First-principles data

ordered Mg$_{0.5}$Cd$_{0.5}$Te (R3m), biaxially strained by +1.5% in the (0001) plane, cell otherwise fixed | GLLB-SC | harmonic mean of the directional hole effective masses 0.313 m0
ordered Ge$_{0.25}$Si$_{0.75}$O$_2$ (C2/m), (001) in-plane biaxial strain of +1% | GGA-PBE | harmonic mean of the directional hole effective masses 1.323 m0
CdSn3O4, sheet, +2% uniaxial strain in its plane, at right angles to a shortest lattice vector | GGA-PBEsol (remark: doubtful) | harmonic mean of the directional hole effective masses 3.490 m0
Ge$_4$P$_2$BrCl, 2D form, ε$_{yy}$ = +6%, other strain components zero, y in-plane and ⊥ shortest lattice vector | LDA (remark: doubtful) | harmonic mean of the directional hole effective masses 0.410 m0
KBiTi2O6 (Fm-3m), at 2 GPa | GGA-PBE (remark: doubtful) | harmonic mean of the directional hole effective masses 1.428 m0
SrPbZrSnO$_6$ (Pm) | GGA-PBE (remark: doubtful) | harmonic mean of the directional hole effective masses 1.676 m0
Li$_2$TaNbO$_6$ (R3), under an applied pressure of 4 GPa | r²SCAN+rVV10 | harmonic mean of the directional hole effective masses 2.288 m0
anti-K2NiF4-type Sr$_4$Sb$_2$O | GGA-PBEsol | harmonic mean of the directional hole effective masses 0.259 m0 | Hill-averaged shear modulus G$_H$ 29.77 GPa | aggregate Young's modulus Y (VRH) 73.25 GPa | elastic modulus C$_{11}$ 95.10 GPa | elastic modulus C$_{12}$ 21.42 GPa
HfS2, sheet | LDA | harmonic mean of the directional hole effective masses 0.227 m0
ordered In$_{0.5}$Ga$_{0.5}$S, 2D form, uniaxial ε = +0.5% along the shortest lattice translation | GGA-PBEsol (remark: doubtful) | harmonic mean of the directional hole effective masses 3.483 m0
β-trisilicon tetranitride (P6$_3$/m), +1.6% uniaxial strain parallel to [0001] | GFN1-xTB (tight binding) | harmonic mean of the directional hole effective masses 1.672 m0 | elastic strain energy 2.852 meV atom⁻¹ | σ (uniaxial, tension positive) 5.010 GPa
Zr$_2$RhAuSn$_2$ (R3m) | GGA-PBEsol | harmonic mean of the directional hole effective masses 0.568 m0 | Hill-averaged shear modulus G$_H$ 60.64 GPa | aggregate Young's modulus Y (VRH) 157.9 GPa | elastic modulus C$_{11}$ 216.0 GPa | elastic modulus C$_{12}$ 94.03 GPa
LiBi2NbO6 (Pm) | GGA-PBE | harmonic mean of the directional hole effective masses 2.393 m0
zirconium orthosilicate (ZrSiO$_4$) (Cmmm), under an applied pressure of 6 GPa | GLLB-SC | harmonic mean of the directional hole effective masses 2.026 m0
PbCaZrHfO$_6$ (F$\bar{4}$3m) | GGA-PBEsol (remark: doubtful) | harmonic mean of the directional hole effective masses 1.473 m0
HfSi$_2$N$_4$ (R3m) | GFN1-xTB (tight binding) (remark: doubtful) | harmonic mean of the directional hole effective masses 2.273 m0
MoWS4 (P-6m2), +1.6% biaxial strain in the (0001) plane, other dimensions held | GFN1-xTB (tight binding) (remark: doubtful: it relaxed to a cell whose proportions differ from the given one's by over 8%) | harmonic mean of the directional hole effective masses 0.699 m0 | elastic strain energy 5.918 meV atom⁻¹ | average in-plane stress (tensile positive) 3.305 GPa
Cu$_2$InGaO$_4$ (P$\bar{3}$m1) | GGA-PBE (remark: doubtful) | harmonic mean of the directional hole effective masses 3.244 m0
ordered MoS$_{1.5}$Se$_{0.5}$ (Cm) | PBE+D3(BJ) | harmonic mean of the directional hole effective masses 0.740 m0
ordered Zr$_{0.75}$Ti$_{0.25}$O$_2$ (Amm2) | optB88-vdW (remark: doubtful) | harmonic mean of the directional hole effective masses 1.769 m0
rhombohedral YOF (R-3m), +2.4% biaxial strain in the (0001) plane | mBJ | harmonic mean of the directional hole effective masses 2.801 m0
alpha-Zn3P2 (P42/nmc), +1.6% uniaxial strain along [100], other dimensions held | GGA-PBE (remark: doubtful: the gap is so narrow that the bands may be inverted) | harmonic mean of the directional hole effective masses 0.190 m0
Ge2Sc2Te5 (P-3m1) | optB88-vdW | harmonic mean of the directional hole effective masses 0.748 m0
Mg$_5$ZnO$_6$ (Cmmm), under an applied pressure of 2.5 GPa | optB88-vdW | harmonic mean of the directional hole effective masses 0.846 m0
Pb2LaNbO6 (Fm-3m) | PBE+rVV10L | harmonic mean of the directional hole effective masses 0.548 m0
In$_2$GaAlN$_4$ (Cm) | GGA-PBE | harmonic mean of the directional hole effective masses 0.227 m0
scandium orthoaluminate (ScAlO$_3$) (R3), (0001) in-plane biaxial strain of -0.5% | GGA-PBEsol (remark: doubtful) | harmonic mean of the directional hole effective masses 3.416 m0
CaPbZr$_2$O$_6$ (P4mm) | GGA-PBE (remark: doubtful) | harmonic mean of the directional hole effective masses 1.032 m0
tin(II) sulfide (SnS) (Cmce) | rev-vdW-DF2 | harmonic mean of the directional hole effective masses 0.218 m0; vs measured: SnS (orthorhombic, Pnma): hole mass = 0.95 m_e (density-of-states)
AuCuO4Cl2, sheet | GGA-PBE (remark: doubtful) | harmonic mean of the directional hole effective masses 2.702 m0
Al3PAs2 (I-4m2) | PBE+D3(BJ) | harmonic mean of the directional hole effective masses 0.277 m0
Na$_3$PAs$_2$I$_2$ (Fmm2) | r²SCAN+rVV10 | harmonic mean of the directional hole effective masses 0.870 m0